| formula | space group | case | method | remark | result |
|---|---|---|---|---|---|
| Fe2MnPt3Ni2 | Pmmm | - | PBE | - | mean density of states in a window of roughly ±0.2 eV centred on EF 0.768 states/eV per atom; spin polarisation near the Fermi level -42.35 %; largest atomic spin magnetic moment 3.616 μ_B |
| fluorite-type CoSi2 | Fm-3m | -3% uniaxial strain along [110] | PBE | - | mean density of states in a window of roughly ±0.2 eV centred on EF 0.333 states/eV per atom; average electron speed at the Fermi level 7.464 10⁵ m/s |
| Al-V compound AlV | P-6m2 | - | PBE | - | mean density of states in a window of roughly ±0.2 eV centred on EF 0.690 states/eV per atom; average electron speed at the Fermi level 3.663 10⁵ m/s |
| hcp Pd | - | - | PBE | - | mean density of states in a window of roughly ±0.2 eV centred on EF 2.414 states/eV per atom; average electron speed at the Fermi level 2.364 10⁵ m/s |
| Hf2Ti2C3N | R3m | uniaxial ε_[1-100] = +1.6%, ε⊥ = 0 | PBE | - | mean density of states in a window of roughly ±0.2 eV centred on EF 0.190 states/eV per atom; E_strain 4.189 meV atom⁻¹; uniaxial stress σ (positive in tension) 7.489 GPa |
| strontium gallium vanadium nitride Sr2GaVN4 | P4mm | - | PBEsol | - | mean density of states in a window of roughly ±0.2 eV centred on EF 0.094 states/eV per atom |
| niobium tantalum carbide NbTaC2 | R3m | - | TPSS | - | mean density of states in a window of roughly ±0.2 eV centred on EF 0.415 states/eV per atom; average electron speed at the Fermi level 5.534 10⁵ m/s |
| hafnium zirconium nickel silicide HfZrNi2Si4 | Pm | (001) biaxial strain, ε∥ = +3%, ε⊥ = 0 | PBE | - | mean density of states in a window of roughly ±0.2 eV centred on EF 0.316 states/eV per atom |
| Zn2SbBr | P3m1 | uniaxial strain ε = +2% along [1-100] | PBE+D3(BJ) | - | mean density of states in a window of roughly ±0.2 eV centred on EF 0.133 states/eV per atom; E_strain -0.805 meV atom⁻¹; uniaxial stress σ (positive in tension) -0.221 GPa |
| barium zirconium tantalum oxide Ba2ZrTaO6 | P4/mmm | uniaxial strain ε = +1% along [100] | PBE | - | mean density of states in a window of roughly ±0.2 eV centred on EF 0.201 states/eV per atom; E_strain 1.091 meV atom⁻¹; uniaxial stress σ (positive in tension) 2.525 GPa |
| TaSnSe2S2 | - | 2D form | PW91 | - | mean density of states in a window of roughly ±0.2 eV centred on EF 0.365 states/eV per atom |
| chromium telluride Cr2Te3 | R-3 | - | LDA | doubtful | mean density of states in a window of roughly ±0.2 eV centred on EF 0.398 states/eV per atom; spin polarisation near the Fermi level 29.04 % |
| Mn-Pt compound MnPt3 | Pm-3m | fixed MnNi3 cell | PBE | - | mean density of states in a window of roughly ±0.2 eV centred on EF 0.778 states/eV per atom; spin polarisation near the Fermi level 43.98 %; G_VRH 259.6 GPa; modulus of elasticity (Hill average) 701.7 GPa; elastic tensor component C11 1002 GPa; elastic tensor component C12 682.9 GPa |
| RuCoNiAl3 | P4mm | on the lattice of RuIrNiAl3 | SCAN | - | mean density of states in a window of roughly ±0.2 eV centred on EF 0.387 states/eV per atom; spin polarisation near the Fermi level -1.74 %; largest atomic spin magnetic moment 0.799 μ_B |
| Ti2SiGe | Pmmm | -0.5% biaxial strain parallel to (001) | r2SCAN | - | mean density of states in a window of roughly ±0.2 eV centred on EF 0.529 states/eV per atom |
| GaB3N2As2 | P3m1 | - | r2SCAN+rVV10 | - | mean density of states in a window of roughly ±0.2 eV centred on EF 0.129 states/eV per atom |
| TaMoAs2Cl2 | P-6m2 | fixed TaMoP2Cl2 cell | PBE+D3(BJ) | - | mean density of states in a window of roughly ±0.2 eV centred on EF 0.593 states/eV per atom |
| tungsten titanium vanadium silicide WTiV2Si4 | Pmm2 | - | RPBE | - | mean density of states in a window of roughly ±0.2 eV centred on EF 0.482 states/eV per atom |
| BiSb3Te6 | Cm | +3% biaxial strain in the (100) plane | PBE+D3(BJ) | doubtful | mean density of states in a window of roughly ±0.2 eV centred on EF 0.052 states/eV per atom |
| TiNbRu4NiAl3 | Amm2 | - | PBE | - | mean density of states in a window of roughly ±0.2 eV centred on EF 0.414 states/eV per atom |
| titanium niobium carbide TiNbC2 | P-6m2 | - | r2SCAN | - | mean density of states in a window of roughly ±0.2 eV centred on EF 0.561 states/eV per atom; average electron speed at the Fermi level 3.127 10⁵ m/s |
| PdNi3Ge2Si2 | Pm | - | TPSS | - | mean density of states in a window of roughly ±0.2 eV centred on EF 0.309 states/eV per atom |
| Ru3Co2Ni3 | P-4m2 | on the lattice of Fe3Co2Ni3 | PBE | - | mean density of states in a window of roughly ±0.2 eV centred on EF 1.364 states/eV per atom; spin polarisation near the Fermi level -22.93 %; largest atomic spin magnetic moment 0.970 μ_B |
| Ge2Sn | P-3m1 | - | PBEsol | - | mean density of states in a window of roughly ±0.2 eV centred on EF 0.057 states/eV per atom |
| indium antimonide In3Sb | Pm-3m | - | LDA | doubtful | mean density of states in a window of roughly ±0.2 eV centred on EF 0.534 states/eV per atom; average electron speed at the Fermi level 8.039 10⁵ m/s |
| Sc-Li compound ScLi2 | I4/mmm | - | WC | - | mean density of states in a window of roughly ±0.2 eV centred on EF 0.928 states/eV per atom; average electron speed at the Fermi level 2.644 10⁵ m/s |
| Fe2SSe | P4mm | - | rev-vdW-DF2 | - | mean density of states in a window of roughly ±0.2 eV centred on EF 0.631 states/eV per atom; average electron speed at the Fermi level 2.734 10⁵ m/s |
| AgNiAsBr | R3m | at 4.5 GPa | PBE | - | mean density of states in a window of roughly ±0.2 eV centred on EF 0.615 states/eV per atom; average electron speed at the Fermi level 3.454 10⁵ m/s |
| yttrium carbide YC6 | Pm-3m | - | WC | - | mean density of states in a window of roughly ±0.2 eV centred on EF 0.228 states/eV per atom |
| aluminum boride AlB2 | P6/mmm | fixed MgB2 cell | PBEsol | - | mean density of states in a window of roughly ±0.2 eV centred on EF 0.143 states/eV per atom |
| iron osmium bismuth iodide FeOsBi2I2 | P2/m | +1.5% biaxial strain parallel to (100) | PBEsol | - | mean density of states in a window of roughly ±0.2 eV centred on EF 0.659 states/eV per atom; spin polarisation near the Fermi level -8.86 %; largest atomic spin magnetic moment 0.794 μ_B; E_strain 4.062 meV atom⁻¹; mean in-plane stress σ∥ (positive = tensile) 1.746 GPa |
| zirconium titanium niobium nitride ZrTi3NbN5 | I4mm | +1.2% biaxial strain parallel to (001) | LAK | - | mean density of states in a window of roughly ±0.2 eV centred on EF 0.396 states/eV per atom |